crystal, space group, theory, lowest ω_opt(Γ) (< 0 if imaginary) [cm-1]
ZrSrTeO6, P312, SevenNet-l3i5 (machine-learned potential), 89.67